Simulation summary

crystal; symmetry; method; result
FeNiO3; R3, No. 146; r²SCAN+U and HSE06; "elastic constant C11 331 GPa; elastic constant C12 146 GPa; elastic constant C13 120 GPa; elastic constant C33 273 GPa; elastic constant C44 92.5 GPa; elastic constant C14 2.9 GPa"
V4SnS8; F-43m, No. 216; r²SCAN+U and PBEsol+U; "elastic constant C44 41.0 GPa; elastic constant C55 39.3 GPa; elastic constant C66 46.3 GPa; elastic constant C15 -0.8 GPa; elastic constant C25 1.1 GPa; elastic constant C35 -1.0 GPa"
InYBa2Se5; Cmc21, No. 36; r²SCAN+rVV10 and r²SCAN; "elastic constant C11 89.2 GPa; elastic constant C12 23.5 GPa; elastic constant C13 32.2 GPa; elastic constant C22 54.7 GPa; elastic constant C23 28.0 GPa; elastic constant C33 61.0 GPa"
C12H22CaO14; C2, No. 5; r²SCAN+rVV10 and r²SCAN; elastic constant C46 0.0 GPa
Bi2MgHfO6; R3; DFT-r2SCAN; elastic constant C15 -0.2 GPa
Li4Al3Ge3O12Br; P-43n; DFT-r2SCAN; "elastic constant C11 81.6 GPa; elastic constant C12 42.7 GPa; elastic constant C44 40.3 GPa"
NiGeTaO6; P42nm, No. 102; r²SCAN+U and HSE06; "elastic constant C11 263 GPa; elastic constant C12 167 GPa; elastic constant C13 160 GPa; elastic constant C33 410 GPa; elastic constant C44 106 GPa; elastic constant C66 183 GPa"
LiVP2O7; P21; r²SCAN+U and HSE06; "elastic constant C11 155 GPa; elastic constant C12 41.7 GPa; elastic constant C13 48.0 GPa; elastic constant C22 120 GPa; elastic constant C23 52.4 GPa; elastic constant C33 132 GPa"